Calculated properties

magnesium oxide, N(O)-Vac(O) pair, charge 0, spin 1/2, about C2v symmetry, nucleus: Mg with 1 N at 2.04 Å and 4 O at 2.04 to 2.13 Å, 3.14 Å from the atom with the most spin, mean of 2 alike by DD-PBE0 on HSE06 geometries => ²⁵Mg quadrupolar coupling constant C_Q -12.7 MHz, N↑ − N↓ in the atom's Voronoi cell 0.096 electrons
4H-silicon carbide, defect pair of a magnesium substitutional on silicon and a vanadium substitutional on silicon, 4H polytype, charge +1, spin 1, on the hexagonal site of Si and the quasi-cubic site of Si, about Cs symmetry, nucleus: Mg with 4 C at 2.09 to 2.16 Å, part of the defect, 2.12 Å from the atom with the most spin by r²SCAN on HSE06 geometries => ²⁵Mg quadrupolar coupling constant C_Q -8.25 MHz, N↑ − N↓ in the atom's Voronoi cell 0.093 electrons
monoclinic zirconium dioxide, C(O)-Mg(Zr) pair, charge +1, spin 1/2, on the O site with 3 Zr at a mean 2.09 Å, about C1 symmetry, nucleus: Mg with 4 O at 1.95 to 2.05 Å and 1 C at 2.10 Å, part of the defect, 2.1 Å from the atom with the most spin by PBEsol on HSE06 geometries (remark: this charge is never the stable one; the sign means little, as η is near 1) => ²⁵Mg quadrupolar coupling constant C_Q 7.02 MHz